orthorhombic Rb2CdO2 in #60 by r²SCAN → net magnetization 0.0 μ_B/atom
CuAu-I-type MnPd by r²SCAN → largest local moment 4.13 Bohr magnetons, μ0M 0.00 T, modulus of the electron spin polarization P(EF) 0.00 %, energy gain of the FM state over the most stable alternative spin configuration -160 meV per magnetic atom; vs lab value: MnPd (CuAuI type, P4/mmm): ordered moment 4.4 μB (for Mn, 298 K, neutron diffraction)
tetragonal DyCuAl3 in #107 by revTPSS (remark: 4f moments left out) → net magnetization 0.0 μ_B/atom
Mg2GeO4 in Fd-3m by r²SCAN → electron effective mass for density of states calculations 0.35 m₀, hole density-of-states effective mass 8.11 m₀, minimum interband spacing to the next-higher band over near-edge electron states 1.45 eV, lightest principal electron mass 0.36 m₀, electron effective mass in the heaviest direction 0.36 m₀, magnitude of the exchange splitting of the conduction band edge 0.00 eV
orthorhombic Sr2PdO3 in #71 by r2SCAN+rVV10 → shear elastic modulus 66 GPa, E 165 GPa
NiAs-type CuSn in P63/mmc by r²SCAN → formation energy per atom 0.0 eV/atom
monoclinic GeMo7S16 in #8 by r2SCAN+D4 → shear elastic modulus 33 GPa, E 82 GPa
orthorhombic ZrFeSi in #62, spin-restricted by r2SCAN+rVV10 → density 6.63 g cm⁻³, atomization energy per atom 5.89 eV/atom, N(EF) 0.328 per eV per atom
triclinic BaSrPrNbO6 in #2 by HSE → density 5.98 g cm⁻³, E_compound − E_competing phases 36 meV per atom
Co24Pt5 in I-43m, interstitial F by r²SCAN → binding energy of a single interstitial F atom 0.30 eV, volume change on inserting one F atom 12.9 Å³, M_tot(host cell + one F atom) − M_tot(host cell) 0.43 Bohr magnetons
orthorhombic LiU3O8 in #38 by r²SCAN → net magnetization 0.0 μ_B/atom
hexagonal Mo2Co3Si in #194 by GGA-PBEsol → bulk modulus 291 GPa
rhombohedral GdB in #166 by r2SCAN+rVV10 → calculated energy gap of a single layer in vacuum 0.00 eV
monoclinic Na2CrF4 in #14 by r2SCAN+U (remark: the magnetic order is undecided) → largest local moment 3.09 Bohr magnetons, μ0M 0.53 T, energy gain of the FM state over the most stable alternative spin configuration 1 meV per magnetic atom
M'-YTaO4 in P2/c by r²SCAN → ε∞ (r2SCAN) 4.30
orthorhombic TaBe in #63, (010) face by GGA-PBEsol → WF 3.7 eV
PdSO4 in C2/c by r²SCAN → density 3.94 g cm⁻³, E_compound − E_competing phases 9 meV per atom, atomization energy per atom 4.13 eV/atom
triclinic Ag4Cu4Al8Te15Se in #1 by HSEsol → calculated band gap including spin-orbit coupling 1.86 eV, density 5.39 g cm⁻³, E_compound − E_competing phases 11 meV per atom
In2Ge2Te in R-3m by r2SCAN+rVV10 → bulk modulus 43 GPa
orthorhombic Y7In3N2 in #65, (010) face by r²SCAN → γ_surf 0.7 J/m^2
hexagonal Ta5Si3N in #193, Ge at infinite dilution by r²SCAN → dilute heat of solution of Ge 0.14 eV, dissolution energy of germanium at saturation 0.14 eV, V(cell with one Ge solute) − V(pristine cell) 1.7 Å³
cubic Mg32Si15C in #229 by r2SCANh → V/N 21 Å³ per atom
Li4NpO5 in I4/m by HSE → V/N 10 Å³ per atom
β-LiAsSe2 by vdW-DF3-opt2 → density 4.64 g cm⁻³, E_compound − E_competing phases -10 meV per atom